DFT results

HSE06+D3(BJ)-ATM gives BiLiS3 [No. 167] a calculated bandgap of 0.00 eV. GGA-PBE gives ordered Ta2.5Nb0.5Sb [No. 115] a calculated bandgap of 0.00 eV. HSE06@PBE predicts that ordered In0.5Ga0.5S0.125Se0.875 [No. 156] (at 4 GPa) has a calculated bandgap of 1.30 eV. GFN1-xTB (tight binding) gives PbSi7C8 [No. 156] (under uniaxial strain of -3% in the [0001] direction) a calculated bandgap of 1.52 eV. In the lab, unstrained CrB (orthorhombic, Bf type, Cmcm) shows a band gap of 0 eV (metallic, no gap). vdW-DF-C09 gives tetragonal CrB (+2.25% [110]/[001] shear strain) a calculated bandgap of 0.00 eV. PBEsol0 predicts that AlIn2P2Sb [No. 44] has a calculated bandgap of 1.51 eV. HSE06@PBE predicts that BiSbSe3 [No. 9] ((100)-plane biaxial strain: -2%) has a calculated bandgap of 1.15 eV. Measurements on HfO2 (amorphous) find a band gap of 5.7 eV (electron energy loss spectroscopy). GGA-PBE gives rutile HfO2 a calculated bandgap of 3.90 eV. HSE06 hybrid DFT predicts that V3Bi3N8 [No. 6] has a calculated bandgap of 0.98 eV. GGA-PBEsol predicts that CdPb3Te4 [No. 123] has a calculated bandgap of 0.00 eV. rSCAN predicts that FeB-type NiY [No. 62] ((001)-plane biaxial strain: -0.8%) has a calculated bandgap of 0.00 eV. PW91 predicts that PtNiSi2 [Pmc21] (+3% biaxial strain in the (100) plane) has a calculated bandgap of 0.00 eV.